amorphous InGaZnO4 with a low mass density of 5.24 g cm⁻³, O atom (bonded to 2 Ga and 1 Zn; to 1 In, 1 Ga and 1 Zn without the defect; 1.89 Å from the defect) at an O vacancy (charge +2; the missing O was bonded to 2 Ga and 1 Zn; nearest metals Ga at 2.2 Å, Zn at 2.3 Å, Ga at 2.6 Å, Zn at 3.0 Å and Ga at 3.3 Å)
functional: HSE06 on r2SCAN geometries
remark: such values missed their lab check; a learned potential made the glass; the structure isn't a minimum in HSE06; includes a lasting rearrangement of the glass
quadrupole coupling C_Q of ¹⁷O: 5.49 MHz